Compound	Space group	Case	Theory	Remark	Result	measured
CuPt-ordered In2AsSb	R3m	(11-20) slab, film thickness 4.5 Å	r2SCAN	doubtful: it includes the strain energy of another functional's geometry	surface formation energy 0.4 J m⁻²	-
In5AlAs6	P1	neutral Al(As) (site 1 of 6), 36-atom simulation cell, with respect to the elemental phases	r2SCAN	-	formation energy E_f 3.1 eV	-
Pt2Ag2MgPb	Imm2	-	LAK	-	DOS near E_F (about ±0.4 eV) 0.365 states/eV per atom	-
MgZn2O3	Imm2	(010) slab, film thickness 19.4 Å	PBEsol	-	surface formation energy 1.1 J m⁻²	-
HfSe2	P-3m1	Cl substituting for Se, under -0.75% of biaxial strain in the (0001) plane, 1 in 18	LDA	doubtful: it includes the strain energy of another functional's geometry	substitutional energy -0.9 eV	-
1T-TaS2	-	-	PBE	-	DOS near E_F (about ±0.4 eV) 0.456 states/eV per atom	-
Sc2InGaO6	R3	-	r2SCAN	-	theoretical VBM–CBM gap 4.0 eV	-
ScCu3In2O6	C2/m	neutral In(i), 36-atom simulation cell, with respect to the elemental phases	PBEsol	-	formation energy E_f 2.5 eV	-
SnGe3Si8	C2	-	GFN1-xTB (tight binding)	-	B_0 80 GPa	-
Bi2O2Se	I4/mmm	(100) surface, 3.9 Å film	PBE	-	EA 3.5 eV	-
rock-salt HfC	-	(001) slab, film thickness 11.5 Å	PBE	-	work function φ 4.2 eV	HfC (Fm-3m): work function = 3.47 eV (298 K)
BiSbS3	-	Pb(Bi) in a sheet, 1/4 substitution	vdW-DF-cx	doubtful: it includes the strain energy of another functional's geometry	substitutional energy 0.4 eV	-
MgGeN2	P3m1	-	PBE	doubtful: it includes the strain energy of another functional's geometry	enthalpy of formation -0.4 eV atom⁻¹	-
HgAlInS2Se2	C2	neutral Va(In), 35-atom host supercell	PBE	-	mean radial displacement of the defect's first coordination shell (positive outward) -0.580 Å; max. displacement of host atoms 1.033 Å	-
InGaAl2N4	Cm	(010) slab, film thickness 6.5 Å	LDA	-	ionization potential 5.9 eV	-
CdCoCl4	C2/m	atomically thin sheet, 1-layer slab	rev-vdW-DF2	-	ionization potential 6.6 eV	-